Computed values

pristine Ni(111), surface Ni atom (bonded to 9 Ni, and to N of the adsorbate; 0.1 Å above the adsorbate-free surface's top heavy atom; one of 4 alike) beside the adsorbed product of the step N2H4 → NH2* + NH2* (N2H4 dissociates at its N-N bond), at a coverage of 1.20/nm² by r2SCAN ΔSCF on r2SCAN+rVV10 geometries (remark: its calibration, in a metal, may not carry over; the product may have lower forms; about the mean of a spin-split line) -> Ni 2p3/2 core-level binding energy relative to EF (calibrated against one experimental peak) 852.25 eV
bare NiSi(010), in the setting Pnma, whose b is the shortest axis, surface Ni atom (bonded to 4 Si, and to C and Al of the adsorbate; 0.3 Å above the adsorbate-free surface's top heavy atom) beside intact adsorbed AlMe2(OiPr), coverage 0.44 per nm² by r2SCAN ΔSCF on r2SCAN+rVV10 geometries (remark: its lab check passed, but had no case like this; the thin slab distorts; the surface is metastable, as it has a lower form; its calibration, in a metal, may not carry over; at best metastable, as a reacted form is lower) -> Ni 2p3/2 core-level binding energy relative to EF (calibrated against one experimental peak) 852.90 eV